## Nb7Ni6 (R-3m), (01-12) surface, ending in NbNi2 over Nb
DFT (r2SCAN) results
surface energy: 2.59 J/m²

## B<sub>6</sub>P (#166), (0001)-oriented surface, top layer 3 B, then P, 3 B and 3 B
DFT (r2SCAN) results
surface energy: 3.00 J/m²

## triclinic C₅H₉CdClN₂S₃ (P-1), (001)-oriented surface, terminated by H (out of CH₂), with H (out of CH), C (out of CH), CH (out of CH₂) and 2 H beneath
r2SCAN+rVV10 results
surface energy: 0.15 J/m²

## NaNd2OsO6 (P21/c), (010) surface, ending in O over O and Nd
DFT (r2SCAN) results
surface energy: 1.41 J/m²

## Dy<sub>2</sub>MgGe<sub>2</sub> (#127), (1 1 0)-oriented surface, top layer half a layer of Mg, then Dy
DFT (r2SCAN) results
surface energy: 1.43 J/m²

## BaAl<sub>4</sub>O<sub>7</sub> (#15), (3 1 -1)-oriented surface, top layer O (out of AlO), then half a layer of O, Al (out of AlO) and O
DFT (r2SCAN) results
surface energy: 1.23 J/m²

## KSrPS<sub>4</sub> (#62), (2 1 0)-oriented surface, top layer K, then S
r2SCAN+rVV10 results
surface energy: 0.30 J/m²

## Ca3Ag3Al (C2/m), (001) surface, ending in CaAg over Ca
DFT (r2SCAN) results
surface energy: 0.72 J/m²

## chalcopyrite ZnGeSb<sub>2</sub> (#122), (1 1 0)-oriented surface, top layer ZnGeSb<sub>2</sub>, then ZnGeSb<sub>2</sub>
r2SCAN+rVV10 results
surface energy: 0.71 J/m²

## MgAlF<sub>5</sub> (#71), (1 1 0)-oriented surface, top layer half a layer of F, then F and MgAlF<sub>2</sub>
DFT (r2SCAN) results
surface energy: 0.54 J/m²

## BaSr3O4 (Cmmm), (130) surface, ending in half a plane of BaSr over O
DFT (r2SCAN) results
surface energy: 0.89 J/m²

## rocksalt BaSe, (1 1 0)-oriented surface, top layer half a layer of BaSe, then BaSe
r2SCAN+rVV10 results
surface energy: 0.65 J/m²

## Sc<sub>3</sub>Ag<sub>4</sub> (#139), (1 1 0)-oriented surface, top layer Sc<sub>3</sub>Ag<sub>4</sub>, then Sc<sub>3</sub>Ag<sub>4</sub>
DFT (r2SCAN) results
surface energy: 1.21 J/m²

## RbSn<sub>2</sub>Br<sub>5</sub> (#140), (1 0 1)-oriented surface, top layer half a layer of Br, then Br and Sn
r2SCAN+rVV10 results
surface energy: 0.22 J/m²

## YNiGe (#62), (0 0 1)-oriented surface, top layer Y, then NiGe
DFT (r2SCAN) results
surface energy: 1.87 J/m²

## LaInF<sub>6</sub> (#225), (2 1 0)-oriented surface, top layer F, then F and LaInF<sub>2</sub>
DFT (r2SCAN) results
surface energy: 0.76 J/m²

## CaIrZn2 (Cmcm), (010) surface, ending in Ca over 2 Zn
DFT (r2SCAN) results
surface energy: 0.79 J/m²

## NbMnP (#62), (2 1 0)-oriented surface, top layer P, then Nb
DFT (r2SCAN) results
surface energy: 1.79 J/m²

## CaBe2Ge2-type LaNi<sub>2</sub>As<sub>2</sub>, (1 0 0)-oriented surface, top layer LaNi<sub>2</sub>As<sub>2</sub>, then LaNi<sub>2</sub>As<sub>2</sub>
DFT (r2SCAN) results
surface energy: 1.02 J/m²

## Y<sub>5</sub>Ge<sub>4</sub> (#64), (0 0 1)-oriented surface, top layer 2 Y, then Ge
DFT (r2SCAN) results
surface energy: 1.10 J/m²

## alpha-NaFeO2 (R-3m), (10-11) surface, ending in half a plane of Na over O
r2SCAN+U results
surface energy: 1.12 J/m²

## RhTaO<sub>4</sub> (#109), (1 0 0)-oriented surface, top layer O, then RhTaO<sub>2</sub>
DFT (r2SCAN) results
surface energy: 1.31 J/m²

## MgV<sub>2</sub>O<sub>4</sub> (#88), (1 1 0)-oriented surface, top layer half a layer of Mg, then V<sub>2</sub>O<sub>4</sub>, pattern: 2 of 2 that end so
r2SCAN+U results
surface energy: 1.52 J/m²

## Zr4AlC3 (P63/mmc), (10-10) surface, ending in Al (out of Zr2AlC2) over 2 Zr (out of Zr4C2), 2 C (out of Zr2AlC2), Zr2Al (out of Zr2AlC2), Zr2C2 (out of Zr4C2), Zr2C2 (out of Zr2AlC2) and Zr2AlC2
DFT (r2SCAN) results
surface energy: 1.91 J/m²